Pd5InAs in P4/mmm was studied in r2SCAN meta-GGA, where its absorptive part ε2 of the interband dielectric function averaged from 800 to 2500 nm equals 47.